When a (11-20)-oriented AlAsGaP surface in P3m1, no. 156 (5.9 Å slab) is calculated with MS2, the electron affinity is 4.54 eV.

When a (100)-oriented AsPSr2Zn surface in P2_1/m, no. 11 (7.0 Å slab) is calculated with r²SCAN, the electron affinity is 2.47 eV.

We ran SCAN+rVV10 on a (010)-oriented Cu2GeHgSTe3 surface in Cm, no. 8 (8.5 Å slab) and found that its electron affinity is 4.26 eV.

When a (010)-oriented BaCuScSe3 surface in P2_1/m, no. 11 (4.0 Å slab) is calculated with PBEsol, the electron affinity is 3.00 eV.

We ran HSE06 on an ultrathin sheet of S2Si and found that its electron affinity is 4.73 eV.

We ran r2SCAN+D3(BJ) on an ultrathin sheet of Br2S2Zr in P-1, no. 2 (1 ML) and found that its electron affinity is 4.54 eV.

We ran HSE06 on a (010)-oriented AlIn4P2Sb3 surface in Cm, no. 8 (6.5 Å slab) and found that its electron affinity is 4.37 eV.

We ran WC on the (100) surface of LiCl2 in P-1 (17.5 Å film) and found that its electron affinity is 4.32 eV.

We ran HISS on the (010) surface of Cd5ZnO6 in C2/m (4.9 Å film) and found that its electron affinity is 4.57 eV.

When an ultrathin sheet of ClSbSe in P6_3mc, no. 186 (1 ML) is calculated with SCAN (remark: doubtful), the electron affinity is 5.31 eV.

When the (110) surface of NbCoGe in F-43m (14.0 Å film) is calculated with r2SCAN+rVV10, the electron affinity is 4.25 eV.

When an ultrathin sheet of PSi in R-3m, no. 166 (3-layer slab) is calculated with mTASK, the electron affinity is 3.63 eV.

We ran PBEsol on a (11-20)-oriented CrF6Sr surface in R-3m, no. 166 (3.6 Å slab) and found that its electron affinity is 6.70 eV.

We ran GAM on a (100)-oriented CdTe3Zn2 surface in Cmc2_1, no. 36 (13.1 Å slab) and found that its electron affinity is 3.58 eV.

We ran PBEsol on a (010)-oriented CdCl3FRb2 surface in Immm, no. 71 (12.9 Å slab) and found that its electron affinity is 2.87 eV.

We ran HSE06 on the (010) surface of MgPb2SnSe4 in C2/m (4.2 Å film) and found that its electron affinity is 2.85 eV.